Crystal  Space group  System  Theory  Remark  Result
orthorhombic La2Ag3CuAl4  C222, #21  Ba on the La site, substitution level 1/6  r2SCAN+SOC  -  electronic density of states near the Fermi level (within about 0.4 eV) 0.564 states/eV per atom
rhombohedral LiCuRuBr6  R3, #146  -  HSE  doubtful: it includes the strain energy of another functional's geometry  enthalpy of mixing ΔH_mix from the R-3 end members Li2RuBr6 and Cu2RuBr6 -6.985 meV atom⁻¹
tetragonal CaMn4Al8  I4/mmm, #139  -  PBEsol+DMFT  not the ground state  largest long-lived d-shell local moment in the paramagnetic state 1.175 μ_B; largest unscreened (instantaneous) d-shell local moment 2.250 μ_B
monoclinic GeGa4Se7  Pc, #7  Sb on the Se site (site 2 of 7), substitution level 1/28  GGA-PBEsol  -  ΔE_sub 1.89 eV
cubic Cs2TaBr6  Fm-3m, #225  (110)-oriented surface, thickness t = 11.3 Å  rev-vdW-DF2  -  electronic density of states near the Fermi level (within about 0.2 eV) 1.268 states/eV per atom
orthorhombic Sc3NiCu2  Cmmm, #65  (010)-oriented surface, thickness t = 13.4 Å  HSE  -  computed band gap 0.00 eV
Sr8MgIn2  Immm  (010) surface, 9.6 Å film  r²SCAN  -  work function φ 2.49 eV
cubic CrAsTe  P213, #198  (001)-oriented surface, thickness t = 12.5 Å  HSE  -  IP 5.27 eV
trigonal PtPd2Te3Se3  P3m1, #156  neutral missing Pd atom (site 1 of 2), periodic cell with 36 atoms  r²SCAN  -  electronic density of states near the Fermi level (within about 0.4 eV) 0.412 states/eV per atom
rhombohedral Y2InP  R-3m, #166  -  HSE  -  computed band gap 0.00 eV
cubic Ni2B  Fm-3m, #225  -  SCAN  -  electronic density of states near the Fermi level (within about 0.4 eV) 0.393 states/eV per atom
rock-salt SrO  Fm-3m  Ag substituting for Sr, 1 in 16  vdW-DF2  -  ΔE_sub 5.81 eV
tetragonal Y2CuGa  P4/mmm, #123  (110)-oriented surface, thickness t = 7.3 Å  r2SCAN+SOC  -  E_surf 1.13 J m⁻²
tetragonal YFeIrSi2  I-4m2, #119  (100)-oriented surface, thickness t = 6.0 Å  r²SCAN  doubtful  spin polarization near the Fermi level 1.09 %
rhombohedral ordered Cd0.8Zn0.2S  R3m, #160  -  PET-OMat-S+D3(BJ) (machine-learned potential)  -  Voigt–Reuss–Hill shear modulus 17.97 GPa; isotropic Young's modulus in the Voigt–Reuss–Hill (VRH) scheme 49.08 GPa; elastic stiffness coefficient c11 88.21 GPa; elastic stiffness coefficient c12 46.49 GPa; elastic stiffness coefficient c13 44.11 GPa; elastic stiffness coefficient c33 102.3 GPa
rock-salt TiN  Fm-3m  Sb substituting for Ti, 1 in 27  AM05  doubtful: it includes the strain energy of another functional's geometry  ΔE_sub 7.54 eV
orthorhombic Rh5Ge2Si  Pbam, #55  -  GGA-PBEsol  -  electronic density of states near the Fermi level (within about 0.4 eV) 0.518 states/eV per atom
CaO4Cl2  -  neutral missing Ca atom in a sheet, 28-site supercell, all Δμ = 0 relative to the elemental phases  SevenNet-0+D3(BJ) (machine-learned potential)  -  formation enthalpy 7.16 eV
AuCu8  -  (101)-oriented film, ≈10-Å-thick layer, film plane {311} in the underlying cubic frame, outermost Cu exchanged for Pd  HSE  -  electronic density of states near the Fermi level (within about 0.2 eV) 0.254 states/eV per atom
InMnF3  C2/m  (100) surface, 21.6 Å film  GGA-PBEsol  not the ground state  IP 4.20 eV
tetragonal Ag25Ge2  I4/mmm, #139  middle pair  PET-OMat-S (machine-learned potential)  -  pair interaction energy (negative = attractive) 0.081 eV
chalcopyrite AgGaS2  I-42d, #122  (110)-oriented surface, thickness t = 16.0 Å  r²SCAN  doubtful: it includes the strain energy of another functional's geometry  E_surf 0.44 J m⁻²
rhombohedral Na2Li2SrP2  R-3m, #166  -  r²SCAN  -  E_f -0.83 eV per atom
cubic RuO2  Pa-3, #205  vanadium on the Ru site, substitution level 1/8  PET-OMAD-S (machine-learned potential)  -  ΔE_sub -3.40 eV